Calculated properties

non-crystalline InGaZnO4, Zn atom (bonded to 4 O; 3.71 Å from the defect) at an O vacancy (charge 0; the missing O was bonded to 1 In and 3 Zn; nearest metals Zn at 1.6 Å, Zn at 1.8 Å, In at 1.9 Å, Zn at 2.5 Å and Ga at 3.3 Å)
functional: HSE06 on r2SCAN geometries
remark: such values missed their lab check; a learned potential made the glass
⁶⁷Zn quadrupolar coupling constant C_Q: 22.6 MHz

amorphous 1:3:6 indium-gallium-zinc oxide, Zn atom (bonded to 5 O; to 4 O without the defect; 3.86 Å from the defect) at an O vacancy holding one H (charge -1; as H on metal; the missing O was bonded to 2 Ga and 2 Zn; nearest metals Ga at 1.8 Å, Ga at 2.2 Å, Zn at 2.4 Å, Zn at 2.6 Å and Zn at 2.9 Å)
functional: LAK on r2SCAN geometries
remark: such values missed their lab check; a learned potential made the glass; metals trap two of the electrons, and in HSE06 such forms are almost never as stable as charge +1
⁶⁷Zn quadrupolar coupling constant C_Q: 19.3 MHz

amorphous 1:1:2 indium-gallium-zinc oxide, Zn atom (bonded to 4 O at 1.89 to 2.01 Å), defect-free, melt-quenched sample 6
functional: r2SCAN with semicore states
remark: such values missed their lab check; a learned potential made the glass
⁶⁷Zn quadrupolar coupling constant C_Q: -21.4 MHz

a-InZnO (In:Zn = 1:3), Zn atom (bonded to 4 O at 1.98 to 2.11 Å), defect-free, melt-quenched sample 1
functional: r2SCAN with semicore states
remark: such values missed their lab check; a learned potential made the glass
⁶⁷Zn quadrupolar coupling constant C_Q: -22.3 MHz

amorphous 1:1:4 indium-gallium-zinc oxide, Zn atom (bonded to 4 O; 3.29 Å from the defect) at an O vacancy holding one H (charge -1; as H on metal; the missing O was bonded to 1 In, 1 Ga and 2 Zn; nearest metals Zn at 1.6 Å, In at 1.6 Å, Zn at 2.1 Å, Zn at 2.4 Å and Ga at 2.9 Å)
functional: LAK on r2SCAN geometries
remark: such values missed their lab check; a learned potential made the glass; it may ionize in a larger cell; metals trap two of the electrons, and in HSE06 such forms are almost never as stable as charge +1
⁶⁷Zn quadrupolar coupling constant C_Q: 13.4 MHz

amorphous 1:3:2 indium-gallium-zinc oxide, Zn atom (bonded to 4 O; 3.87 Å from the defect) at an O vacancy (charge +2; the missing O was bonded to 1 Ga and 2 Zn; nearest metals Zn at 2.4 Å, Zn at 2.6 Å, Ga at 2.8 Å, Ga at 3.4 Å and Ga at 3.4 Å)
functional: LAK on r2SCAN geometries
remark: such values missed their lab check; a learned potential made the glass
⁶⁷Zn quadrupolar coupling constant C_Q: 14.8 MHz